Calculated properties

When a neutral S-on-Te antisite (site 3 of 3) in Mo4S3Se2Te3 (space group Pm) (24-atom cell, from the pure elements) is calculated with LDA (remark: doubtful: it includes the strain energy of another functional's geometry), the E_f is -0.94 eV.
When a neutral Mn antisite on the Ta site (MnTa) in Ta3Mn (space group Pm-3n) (32-atom cell, Mn-rich) is calculated with HSE06 (remark: doubtful: it includes the strain energy of another functional's geometry), the E_f is 2.67 eV.
When a neutral vacancy on the O sublattice (VO) (site 4 of 4) in Gd2Si2O7 (space group P21/c) (44-atom cell, from the pure elements) is calculated with PBEsol, the E_f is 5.90 eV.
When a neutral H interstitial (H(i)) in TaWMo2N4 (space group P-3m1) (32-atom cell, from the pure elements) is calculated with r2SCAN+D3(BJ), the E_f is 1.51 eV.
We ran r2SCAN on a neutral vacancy on the Se sublattice (VSe) (site 5 of 7) in Cd4Zn4Se7Te (space group Pm) (32-atom cell, from the pure elements) and found that its E_f is 2.96 eV.
When a neutral vacancy on the Zn sublattice (VZn) in Fe2ZnGa (space group P4/mmm) (32-atom cell, from the pure elements) is calculated with PBEsol, the E_f is 1.29 eV.
When a neutral H interstitial (H(i)) in MgCd3Zn2O6 (space group Cm) (24-atom cell, from the pure elements) is calculated with r2SCAN+D4, the E_f is 0.33 eV.
When a neutral In antisite on the Y site (InY) in Y3PdIn5 (space group P31m) (27-atom cell, from the pure elements) is calculated with r2SCAN, the E_f is 2.27 eV.
We ran r2SCAN+rVV10 on a neutral Ni vacancy in Ag2Cu3NiSn2 (space group Pm) (32-atom cell, from the pure elements) (remark: doubtful: it includes the strain energy of another functional's geometry) and found that its E_f is 0.47 eV.
We ran LDA on a neutral Zr-on-Bi antisite in Sc2Zr2BiAs (space group I4mm) (30-atom cell, from the pure elements) (remark: doubtful: it includes the strain energy of another functional's geometry) and found that its E_f is 3.29 eV.
When a neutral Zr antisite on the vanadium site (Zr(V)) in ZrVF6 (space group I4/mmm) (32-atom cell, from the pure elements) is calculated with PBEsol (remark: doubtful), the E_f is 0.06 eV.
We ran r2SCAN+rVV10+SOC on a neutral Al vacancy (site 8 of 9) in Pt4NiCuAl9 (space group Cm) (45-atom cell, from the pure elements) (remark: doubtful: it includes the strain energy of another functional's geometry) and found that its E_f is 2.31 eV.
When a neutral In-on-Sr antisite in Sr2Mg5In3 (space group P-4m2) (30-atom cell, from the pure elements) is calculated with PBEsol, the E_f is 1.50 eV.
We ran r2SCAN on a neutral vacancy on the N sublattice (VN) (site 1 of 4) in In2GaAl3N6 (space group R3) (48-atom cell, from the pure elements) and found that its E_f is 4.56 eV.
We ran PBEsol on a neutral Mg vacancy (site 1 of 3) in Mg3ZrIr4 (space group P4/mmm) (32-atom cell, from the pure elements) and found that its E_f is 3.90 eV.
We ran r2SCAN+D3(BJ)-ATM on a neutral vacancy on the Na sublattice (VNa) (site 2 of 2) in KNa2BiBr6 (space group R3) (30-atom cell, from the pure elements) and found that its E_f is 4.57 eV.